bare 4H-SiC(11-20), etch step CCl4(g) → CCl3 (on 1 Si) + Cl (on 1 Si), where the CCl3 is held only through its Cl, with no bond from its C to the surface (CCl4 breaking its C-Cl bond), 1.07 nm² cell; rev-vdW-DF2//r2SCAN+rVV10 (remark: not checked against measurements); adsorption energy of the reactant in the initial state, negative when bound: -0.84 eV
(0001) surface of α-Al2O3, hydroxylated with 15.3 bridging OH per nm², reaction O-H* + ZnMe2 → O-ZnMe* + CH4 (first ligand exchange), 1.37 nm² surface cell; r2SCAN+rVV10 (remark: not checked against measurements); pre-reaction adsorption energy (negative = energetically favorable): -0.77 eV; overall reaction energy ΔE (isolated reactants → isolated products): -1.42 eV; pre-desorption reaction energy E_rxn (vs. separated reactants): -1.58 eV; desorption energy of the gaseous byproduct: 0.16 eV
α-cristobalite SiO2(101) surface with 4.9 single silanol groups/nm², reaction O-H* + Ti(OEt)4 → O-Ti(OEt)3* + EtOH (first ligand exchange), 1.63 nm² surface cell; rev-vdW-DF2//r2SCAN+rVV10 (remark: not checked against measurements); pre-reaction adsorption energy (negative = energetically favorable): -1.36 eV; overall reaction energy ΔE (isolated reactants → isolated products): -0.81 eV; reaction energy at the best site found, after byproduct desorption and relative to the separated reactants: -1.00 eV; pre-desorption reaction energy E_rxn (vs. separated reactants): -1.51 eV; desorption energy of the gaseous byproduct: 0.70 eV
clean m-ZrO2(001), etch step CF3I(g) → CF3 (on 1 O and 1 Zr) + I (on 2 Zr), with the surface's O-Zr formed (CF3I breaking its C-I bond), surface unit cell of 1.07 nm²; ωB97M-V//r2SCAN+rVV10 (remark: not checked against measurements; the surface is metastable, as it has a lower form); adsorption energy of the reactant in the initial state, negative when bound: -0.71 eV; ΔE from the separated reactants to the product: -2.93 eV
bare anatase TiO2(001) surface, etch step *TiF3 + HF(g) → *TiF3-F + H (on 1 OH) (HF splitting its H-F bond; once the site has reacted with 3 HF), surface unit cell of 1.28 nm²; r2SCAN+rVV10 (remark: not checked against measurements; the surface is metastable, as it has a lower form); adsorption energy of the reactant in the initial state, negative when bound: -0.73 eV; ΔE from the separated reactants to the product: -0.83 eV
otherwise H-passivated Ge(001)-2×1 surface, reaction SiF4(g) → SiF3* + F* (dissociative adsorption) at the two atoms of one dimer (bare Ge and bare Ge), surface cell area 2.56 nm²; rev-vdW-DF2//r2SCAN+rVV10 (remark: not checked against measurements); ΔE_ads before reaction (negative if bound): -0.22 eV; ΔE_rxn from the separated reactants to the product: -0.38 eV
α-AlF3(01-12) at the pentacoordinated surface site, ligand transfer F* + AlCl(CH3)2 → Cl* + AlF(CH3)2, which hands Cl to a top Al atom (originally bonded to 5 F; already with 2 Cl in place of as many F), surface unit cell of 1.92 nm²; rev-vdW-DF2//r2SCAN+rVV10 (remark: not checked against measurements); adsorption energy of the reactant in the initial state, negative when bound: -1.92 eV
H-terminated Si(100)-(2×1) with one H per dimer atom, reaction Si-H* + Al(NMe2)3 → Si-Al(NMe2)2* + HNMe2 (ligand exchange on a hydrogen-ended surface), 1.18 nm² surface cell; rev-vdW-DF2//r2SCAN+rVV10 (remark: not checked against measurements); pre-reaction adsorption energy (negative = energetically favorable): -0.67 eV; overall reaction energy ΔE (isolated reactants → isolated products): -0.05 eV; pre-desorption reaction energy E_rxn (vs. separated reactants): -1.38 eV; desorption energy of the gaseous byproduct: 1.33 eV
InAs(001)-β2(2×4), clean, reaction Zn(CH3)2(g) → ZnCH3* + CH3* (dissociative adsorption; ZnCH3 goes to the As atom and CH3 to the In atom) at a threefold atom at the trench's edge and the dimer atom that it bears (bare In and bare As), surface cell area 2.96 nm²; RPBE//r2SCAN+rVV10 (remark: not checked against measurements); ΔE_ads before reaction (negative if bound): 0.34 eV; ΔE_rxn from the separated reactants to the product: -0.34 eV
NH2/H-terminated AlN(10-10) (one NH2 per surface Al, one H per surface N), reaction N-H* + AlH3(NEtMe2) → N-AlH2(NEtMe2)* + H2 (first ligand exchange), 0.93 nm² surface cell; r2SCAN+rVV10 (remark: not checked against measurements); pre-reaction adsorption energy (negative = energetically favorable): -1.01 eV; overall reaction energy ΔE (isolated reactants → isolated products): -1.01 eV; pre-desorption reaction energy E_rxn (vs. separated reactants): -1.07 eV; desorption energy of the gaseous byproduct: 0.06 eV
clean (2×4)-reconstructed (001) surface of GaP with mixed dimers, reaction Ga(C2H5)3(g) → Ga(C2H5)2* + C2H5* (dissociative adsorption; Ga(C2H5)2 goes to the P atom and C2H5 to the Ga atom) at the two atoms of one dimer (bare Ga and bare P), surface cell area 2.36 nm²; HSE06-D3(BJ)//r2SCAN+rVV10 (remark: not checked against measurements); ΔE_ads before reaction (negative if bound): -1.28 eV; ΔE_rxn from the separated reactants to the product: -1.75 eV
hydroxylated HfO2(001) of the monoclinic phase, with 7.6 bridging OH groups per nm², reaction O-AlMe2* + H2O → O-AlMe(OH)* + CH4 (co-reactant's ligand exchange; following O-H* + AlMe3 → O-AlMe2* + CH4; the grafted Al is bonded to two O and one OH of the surface), 1.06 nm² surface cell; rev-vdW-DF2//r2SCAN+rVV10 (remark: not checked against measurements); pre-reaction adsorption energy (negative = energetically favorable): -0.98 eV; overall reaction energy ΔE (isolated reactants → isolated products): -1.50 eV; reaction energy at the best site found, after byproduct desorption and relative to the separated reactants: -2.47 eV; pre-desorption reaction energy E_rxn (vs. separated reactants): -1.71 eV; desorption energy of the gaseous byproduct: 0.21 eV
H-passivated GaN(0001), except at the reaction site, reaction H2O(g) + C2H5* → OH* + C2H6(g) (exchange with a surface group; the molecule's H atom bonds to the surface group's C atom, and the rest of the molecule stays on the surface) at a surface Ga atom, 0.75 ML H coverage, H on an adjacent Ga, 1.05 nm² surface cell; RPBE//r2SCAN+rVV10 (remark: not checked against measurements); ΔE_ads before reaction (negative if bound): -0.70 eV; reaction energy ΔE, separated reactants → separated products: -0.87 eV; pre-desorption reaction energy, from separated reactants to adsorbed products: -0.67 eV; desorption energy E_des (gaseous product): -0.21 eV
Cl-covered Si0.5Ge0.5(100) surface (2×1, 1 Cl on each dimer atom), etch step H(g) → H (on the site's neighbour Si), with the surface's Ge-Si parted (the first reaction of H• near the Ge-Si back bond of (*Si)2(*SiCl)GeCl), near the site: one Si that starts bonded to Si at 2.34, Ge at 2.39, Ge at 2.40 and Ge at 2.40 Å, 1.22 nm² cell; r2SCAN+rVV10 (remark: not checked against measurements; one random arrangement of the alloy); energy of adsorption before reaction (negative = favourable): -0.07 eV; reaction energy ΔEr (product relative to isolated reactants): -1.20 eV
LaF3(0001), ligand transfer F* + BCl3 → Cl* + BFCl2, which hands Cl to a top La atom (originally bonded to 9 F; already with 2 Cl in place of as many F), 1.33 nm² cell; rev-vdW-DF2//r2SCAN+rVV10 (remark: not checked against measurements; other bonds change too); adsorption energy of the reactant in the initial state, negative when bound: -1.00 eV; overall reaction energy, separated reactants to separated products: -0.62 eV; energy of the adsorbed product state with respect to the separated reactants: -0.96 eV; desorption energy of the product molecule: 0.34 eV
amorphous Si3N4 with 4.3 × 10¹⁴ F/cm² and 4.3 × 10¹⁴ NH/cm², etch step (*N)3SiF + H(g) → (*N)2SiF• + *NH (H• breaking the Si-N back bond, from the N side), reacting Si (initial bonds F 1.58, N 1.73, N 1.77, N 1.80 Å, 1.73 Å bond broken), 1.16 nm² cell area; r2SCAN+rVV10 (remark: not checked against measurements; one patch of a glass that a learned potential made; one site of one small amorphous model; the surface is metastable, as it has a lower form); energy of adsorption before reaction (negative = favourable): -0.17 eV; ΔE_rxn (separated reactants → product, best site found): -1.05 eV
bare Ta(110), reaction WCl5 → WCl4* + Cl* (dissociative adsorption), 1.23 nm² cell; RPBE//r2SCAN+rVV10 (remark: not checked against measurements); ΔE_ads before reaction (negative if bound): -4.67 eV; reaction energy ΔE, separated reactants → product, at the most favorable site found: -5.19 eV
H-covered Ge(001)-2×1, reaction Ge2H6(g) + H* → GeH3* + GeH4(g) (exchange with a surface group; the molecule's Ge atom gives one of its own H atoms to the leaving group, and takes the surface's) at a surface Sn atom next to Ge, 2.56 nm² cell; rev-vdW-DF2//r2SCAN+rVV10 (remark: not checked against measurements); ΔE_ads before reaction (negative if bound): -0.31 eV; E(separated products, best site found) − E(separated reactants): -0.40 eV
HfF4(100) surface, ligand transfer F* + TiCl4 → Cl* + TiFCl3, which hands Cl to a top Hf atom (originally bonded to 6 F; already with 1 Cl in place of as many F), surface unit cell of 1.52 nm²; HSE06-D3(BJ)//r2SCAN+rVV10 (remark: not checked against measurements); adsorption energy of the reactant in the initial state, negative when bound: -0.84 eV; overall reaction energy, separated reactants to separated products: 0.25 eV; energy of the adsorbed product state with respect to the separated reactants: -0.39 eV; desorption energy of the product molecule: 0.64 eV
H-precovered InN(000-1), reaction CH3(g) + H* → CH4(g) (abstraction by a radical) at a surface N atom, H-covered to 0.75 monolayer, 1.30 nm² periodic surface cell; rev-vdW-DF2//r2SCAN+rVV10 (remark: not checked against measurements); ΔE_ads before reaction (negative if bound): -0.21 eV; reaction energy ΔE, separated reactants → separated products: -0.11 eV; pre-desorption reaction energy, from separated reactants to adsorbed products: -0.26 eV; desorption energy E_des (gaseous product): 0.16 eV
bare InSb(110) surface, reaction PH2C(CH3)3(g) → PHC(CH3)3* + H* (dissociative adsorption; PHC(CH3)3 goes to the In atom and H to the Sb atom) at two bonded surface atoms (bare In and bare Sb), surface cell area 1.80 nm²; RPBE//r2SCAN+rVV10 (remark: not checked against measurements); ΔE_ads before reaction (negative if bound): -0.19 eV; ΔE_rxn from the separated reactants to the product: 0.49 eV
(010)-oriented β-Ga2O3 with a hydroxylated surface, 5.8 terminal and 5.8 bridge-bonded OH per nm², reaction OH* + MeOH → OMe* + H2O (surface group's replacement), surface cell area 1.37 nm²; HSE06-D3(BJ)//r2SCAN+rVV10 (remark: not checked against measurements); ΔE_ads before reaction (negative if bound): -0.88 eV; reaction energy ΔE, separated reactants → separated products: -0.01 eV; pre-desorption reaction energy, from separated reactants to adsorbed products: -0.62 eV; desorption energy E_des (gaseous product): 0.61 eV
ZnF2(110), ligand transfer F* + NbCl5 → Cl* + NbFCl4, which hands Cl to a top Zn atom (originally bonded to 5 F), 1.65 nm² cell; rev-vdW-DF2//r2SCAN+rVV10 (remark: not checked against measurements); adsorption energy of the reactant in the initial state, negative when bound: -1.35 eV; energy of the adsorbed product state with respect to the separated reactants: -1.41 eV; net reaction energy including product desorption, relative to the separated reactants, for the lowest-energy surface form found: -0.51 eV
OH-covered bixbyite In2O3(111), bridging OH site density 3.4 per nm², reaction O-H* + InBr3 → O-InBr2* + HBr (first ligand exchange), surface cell area 1.78 nm²; r2SCAN+rVV10 (remark: not checked against measurements); ΔE_ads before reaction (negative if bound): -2.66 eV; reaction energy ΔE, separated reactants → separated products: -0.30 eV; E(separated products, best site found) − E(separated reactants): -0.55 eV; pre-desorption reaction energy, from separated reactants to adsorbed products: -0.71 eV; desorption energy E_des (gaseous product): 0.41 eV
uncovered Al(111) surface, reaction Si2H6 → SiH3* + SiH3* (dissociative adsorption), surface cell area 1.10 nm²; RPBE//r2SCAN+rVV10 (remark: not checked against measurements); ΔE_ads before reaction (negative if bound): 0.14 eV; reaction energy ΔE, separated reactants → product, at the most favorable site found: 0.24 eV